Simulation summary

RPBE run on cluster of 5 Re atoms on Pt(111), lowest-lying isomer found, unreacted with the support (remark: the same calculation in r2SCAN+rVV10 missed its lab check) finished: binding energy per atom relative to isolated adatoms (positive = bound) = 1.10 eV, reaction energy for cluster(N) → cluster(N−1) + isolated adatom, all adsorbed = 1.73 eV, excess energy per atom relative to the bulk metal = 1.42 eV, average binding energy per atom of the supported cluster, free-atom reference (positive = bound) = 5.62 eV, dissociation energy into adsorbed 3-atom and 2-atom clusters = 2.43 eV
r2SCAN+rVV10 run on a 2-atom Nb cluster on bare TaC(100), lowest form found, unreacted with the surface (remark: this method missed its lab check) finished: binding energy per atom relative to isolated adatoms (positive = bound) = 0.92 eV, reaction energy for cluster(N) → cluster(N−1) + isolated adatom, all adsorbed = 1.84 eV, excess energy per atom relative to the bulk metal = 1.51 eV, average binding energy per atom of the supported cluster, free-atom reference (positive = bound) = 5.25 eV
r2SCAN+rVV10 run on Ti_3/H:Si(100)-(2×1), each dimer atom singly H-capped, best structure found, including reacted configurations (remark: this method missed its lab check; an atom lies within the surface; it reacts with the surface, and a lower structure may well be missing) finished: binding energy per atom relative to isolated adatoms (positive = bound) = 0.99 eV
DFT-PBEsol run on Sn cluster with 4 atoms on a free-standing MoS2 single layer containing V_S at one in 16 top S sites, lowest-lying isomer found, unreacted with the support (remark: the same calculation in r2SCAN+rVV10 missed its lab check; each separated part has a vacancy of its own; the flat form isn't level) finished: binding energy per atom relative to isolated adatoms (positive = bound) = -0.44 eV, reaction energy for cluster(N) → cluster(N−1) + isolated adatom, all adsorbed = -0.45 eV, dissociation energy into adsorbed 2-atom and 2-atom clusters = -0.95 eV
r2SCAN+rVV10 run on cluster of 2 Sb atoms on adsorbate-free Ge(100) in the p(2×2) buckled-dimer reconstruction, lowest-lying isomer found, unreacted with the support (remark: this method missed its lab check; may include a change of the surface itself; the intact adatom is only metastable) finished: binding energy per atom relative to isolated adatoms (positive = bound) = 0.63 eV, reaction energy for cluster(N) → cluster(N−1) + isolated adatom, all adsorbed = 1.25 eV
DFT-PBEsol run on cluster of 5 Sb atoms on Rh(111), lowest-lying isomer found, unreacted with the support (remark: the same calculation in r2SCAN+rVV10 missed its lab check) finished: binding energy per atom relative to isolated adatoms (positive = bound) = -0.05 eV, reaction energy for cluster(N) → cluster(N−1) + isolated adatom, all adsorbed = -0.12 eV, average binding energy per atom of the supported cluster, free-atom reference (positive = bound) = 4.95 eV, dissociation energy into adsorbed 3-atom and 2-atom clusters = -0.26 eV
rev-vdW-DF2 run on Re_2 on hydroxylated α-Al2O3(0001) (15.3 bridging OH nm⁻²), lowest-lying isomer found, unreacted with the support (remark: the same calculation in r2SCAN+rVV10 missed its lab check) finished: binding energy per atom relative to isolated adatoms (positive = bound) = 2.17 eV, reaction energy for cluster(N) → cluster(N−1) + isolated adatom, all adsorbed = 4.33 eV, excess energy per atom relative to the bulk metal = 5.31 eV, average binding energy per atom of the supported cluster, free-atom reference (positive = bound) = 2.77 eV
r2SCAN+rVV10 run on cluster of 3 Pd atoms on the bare InP(110) surface, best structure found, including reacted configurations (remark: this method missed its lab check; an atom lies within the surface; includes the cost of raising sunken adatoms to the surface; it reacts with the surface, and a lower structure may well be missing) finished: binding energy per atom relative to isolated adatoms (positive = bound) = 0.24 eV
rev-vdW-DF2 run on a 5-atom Sb cluster on monolayer 1T-SnS2, lowest form found, unreacted with the surface (remark: the same calculation in r2SCAN+rVV10 missed its lab check) finished: binding energy per atom relative to isolated adatoms (positive = bound) = 1.06 eV, reaction energy for cluster(N) → cluster(N−1) + isolated adatom, all adsorbed = 1.09 eV, average binding energy per atom of the supported cluster, free-atom reference (positive = bound) = 2.56 eV, dissociation energy into adsorbed 3-atom and 2-atom clusters = 1.74 eV
r2SCAN+rVV10 run on Fe_2 on clean rutile TiO2(110), lowest-lying isomer found, unreacted with the support (remark: this method missed its lab check; depends on the slab's thickness) finished: binding energy per atom relative to isolated adatoms (positive = bound) = 0.29 eV, reaction energy for cluster(N) → cluster(N−1) + isolated adatom, all adsorbed = 0.59 eV, excess energy per atom relative to the bulk metal = 1.76 eV, average binding energy per atom of the supported cluster, free-atom reference (positive = bound) = 3.12 eV
DFT-PBEsol run on Nb_6/NH-TiN(111) (full NH layer on the next N sites), lowest-lying isomer found, unreacted with the support (remark: the same calculation in r2SCAN+rVV10 missed its lab check; a larger cell may hold a lower, longer shape; rests on an intact structure that is metastable against reacting with the surface; a cluster reacted with the surface in this method; an idealized termination; the flat form isn't level) finished: binding energy per atom relative to isolated adatoms (positive = bound) = 0.19 eV, reaction energy for cluster(N) → cluster(N−1) + isolated adatom, all adsorbed = 0.14 eV, excess energy per atom relative to the bulk metal = 1.76 eV, dissociation energy into adsorbed 4-atom and 2-atom clusters = -0.27 eV, dissociation energy into adsorbed 3-atom and 3-atom clusters = -0.60 eV
HSE06+D3(BJ)//r2SCAN+rVV10 run on cluster of 4 Zn atoms on the bare GaN(10-10) surface, lowest-lying isomer found, unreacted with the support (remark: the same calculation in r2SCAN+rVV10 missed its lab check) finished: binding energy per atom relative to isolated adatoms (positive = bound) = 0.12 eV, average binding energy per atom of the supported cluster, free-atom reference (positive = bound) = 1.22 eV, dissociation energy into adsorbed 2-atom and 2-atom clusters = 0.68 eV
r2SCAN+rVV10 run on cluster of 5 Re atoms on Ir(111), lowest-lying isomer found, unreacted with the support (remark: this method missed its lab check) finished: binding energy per atom relative to isolated adatoms (positive = bound) = 1.01 eV, reaction energy for cluster(N) → cluster(N−1) + isolated adatom, all adsorbed = 1.58 eV, excess energy per atom relative to the bulk metal = 1.40 eV, average binding energy per atom of the supported cluster, free-atom reference (positive = bound) = 6.56 eV, dissociation energy into adsorbed 3-atom and 2-atom clusters = 2.03 eV
DFT-PBEsol run on Pd_3/SiO2(101) (α-cristobalite, 2.4 OSiMe3 nm⁻², 2.4 OH nm⁻²), lowest-lying isomer found, unreacted with the support (remark: the same calculation in r2SCAN+rVV10 missed its lab check; may include a change of the surface itself; an atom lies within the surface; rests on an intact structure that is metastable against reacting with the surface; the flat form isn't level) finished: binding energy per atom relative to isolated adatoms (positive = bound) = 0.18 eV, reaction energy for cluster(N) → cluster(N−1) + isolated adatom, all adsorbed = 0.31 eV, excess energy per atom relative to the bulk metal = 2.24 eV, average binding energy per atom of the supported cluster, free-atom reference (positive = bound) = 2.21 eV
rev-vdW-DF2 run on 4-atom W nanocluster on the clean surface of hexagonal La2O3, (0001) orientation, lowest-lying isomer found, unreacted with the support (remark: the same calculation in r2SCAN+rVV10 missed its lab check) finished: binding energy per atom relative to isolated adatoms (positive = bound) = 2.60 eV, reaction energy for cluster(N) → cluster(N−1) + isolated adatom, all adsorbed = 3.65 eV, excess energy per atom relative to the bulk metal = 3.25 eV, average binding energy per atom of the supported cluster, free-atom reference (positive = bound) = 5.48 eV, dissociation energy into adsorbed 2-atom and 2-atom clusters = 4.22 eV
RPBE run on a 4-atom Mn cluster on Mo(110), lowest form found, unreacted with the surface (remark: the same calculation in r2SCAN+rVV10 missed its lab check) finished: binding energy per atom relative to isolated adatoms (positive = bound) = 0.24 eV, reaction energy for cluster(N) → cluster(N−1) + isolated adatom, all adsorbed = 0.41 eV, average binding energy per atom of the supported cluster, free-atom reference (positive = bound) = 3.09 eV, dissociation energy into adsorbed 2-atom and 2-atom clusters = 0.53 eV
DFT-PBEsol run on α-MoO3(010)-supported Co_4 cluster (bare support), lowest-lying isomer found, unreacted with the support (remark: the same calculation in r2SCAN+rVV10 missed its lab check; an atom lies within the surface; may include a change of the surface itself; includes the cost of raising sunken adatoms to the surface; the flat form isn't level) finished: binding energy per atom relative to isolated adatoms (positive = bound) = -0.47 eV, reaction energy for cluster(N) → cluster(N−1) + isolated adatom, all adsorbed = -0.39 eV
rev-vdW-DF2 run on 4-atom Nb cluster on the β-Si3N4(10-10) surface terminated by 4.5 NH2 and 4.5 NH per nm², lowest-lying isomer found, unreacted with the support (remark: the same calculation in r2SCAN+rVV10 missed its lab check; rests on an intact structure that is metastable against reacting with the surface) finished: binding energy per atom relative to isolated adatoms (positive = bound) = 2.69 eV, excess energy per atom relative to the bulk metal = 2.83 eV, dissociation energy into adsorbed 2-atom and 2-atom clusters = 3.49 eV
DFT-PBEsol run on Al_5/m-HfO2(-111) with 2.3 terminal OH/nm² and 2.3 bridging OH/nm², lowest-lying isomer found, unreacted with the support (remark: the same calculation in r2SCAN+rVV10 missed its lab check) finished: binding energy per atom relative to isolated adatoms (positive = bound) = 0.47 eV, reaction energy for cluster(N) → cluster(N−1) + isolated adatom, all adsorbed = 0.63 eV, excess energy per atom relative to the bulk metal = 1.04 eV, average binding energy per atom of the supported cluster, free-atom reference (positive = bound) = 2.77 eV
DFT-PBEsol run on Mg_3 supported on the 0.5 ML (2×1) phase of O chemisorbed in the threefold hollows of W(110), best structure found, including reacted configurations (remark: the same calculation in r2SCAN+rVV10 missed its lab check; it reacts with the surface, and a lower structure may well be missing) finished: binding energy per atom relative to isolated adatoms (positive = bound) = 0.31 eV, excess energy per atom relative to the bulk metal = -0.44 eV, average binding energy per atom of the supported cluster, free-atom reference (positive = bound) = 2.16 eV
r2SCAN+rVV10 run on a 4-atom Mg cluster on 4H-SiC(0001), with one H on each top Si atom, lowest form found, unreacted with the surface (remark: this method missed its lab check; a larger cell may hold a lower, longer shape) finished: binding energy per atom relative to isolated adatoms (positive = bound) = 0.42 eV, reaction energy for cluster(N) → cluster(N−1) + isolated adatom, all adsorbed = 0.96 eV, excess energy per atom relative to the bulk metal = 1.30 eV, average binding energy per atom of the supported cluster, free-atom reference (positive = bound) = 0.52 eV, dissociation energy into adsorbed 2-atom and 2-atom clusters = 1.34 eV
RPBE run on Sb_4 cluster on the clean Ta-terminated θ-TaN(0001) surface, lowest-lying isomer found, unreacted with the support (remark: the same calculation in r2SCAN+rVV10 missed its lab check; a much lower form may have been missed; a larger cell may hold a lower, longer shape; the heaped form may be barely stable, or a saddle) finished: binding energy per atom relative to isolated adatoms (positive = bound) = -0.17 eV, reaction energy for cluster(N) → cluster(N−1) + isolated adatom, all adsorbed = -0.21 eV, average binding energy per atom of the supported cluster, free-atom reference (positive = bound) = 4.22 eV
rev-vdW-DF2 run on a 2-atom Zn cluster on monolayer MoTe2, lowest form found, unreacted with the surface (remark: the same calculation in r2SCAN+rVV10 missed its lab check; a cluster changed between flat and heaped in this method) finished: binding energy per atom relative to isolated adatoms (positive = bound) = 0.06 eV, reaction energy for cluster(N) → cluster(N−1) + isolated adatom, all adsorbed = 0.11 eV, excess energy per atom relative to the bulk metal = 0.89 eV, average binding energy per atom of the supported cluster, free-atom reference (positive = bound) = 0.21 eV
DFT-PBEsol run on cluster of 4 Re atoms on Ta(110), lowest-lying isomer found, unreacted with the support (remark: the same calculation in r2SCAN+rVV10 missed its lab check) finished: binding energy per atom relative to isolated adatoms (positive = bound) = 0.25 eV, reaction energy for cluster(N) → cluster(N−1) + isolated adatom, all adsorbed = 0.55 eV, excess energy per atom relative to the bulk metal = 0.93 eV, average binding energy per atom of the supported cluster, free-atom reference (positive = bound) = 7.86 eV, dissociation energy into adsorbed 2-atom and 2-atom clusters = 1.00 eV